Calculated properties

With r2SCAN shifted to the HSE06 gap with spin–orbit coupling, we obtain for Cs2LiAlBi2 (space group Ibam) a theoretical onset above band gap of 0.37 eV, an onset of direct absorption at 10 per μm of 1.77 eV, a direct absorption at 589 nm of 24 per μm and an efficiency of an ideal solar cell 0.5 μm thick by direct absorption of 19.0 %.

Calculations on SrIrPtGa<sub>2</sub> (space group P4/nmm, No. 129) with r²SCAN yield a states at Fermi level with spin-orbit coupling of 0.39 per eV per atom.

Calculations on LaRuIrGa2 (space group I-4m2) with r²SCAN yield a states at the Fermi level of 0.32 per eV per atom.

With r²SCAN, we obtain for CaZn<sub>3</sub>Al (space group I4mm, No. 107) an electrons per atom (filled shells, Zn 3d) of 10, a band centre from the Fermi level (filled shells, Zn 3d) of -7.45 eV, an electrons per atom (filled shells, Al 3p) of 3.4 and a band centre from the Fermi level (filled shells, Al 3p) of -2.41 eV.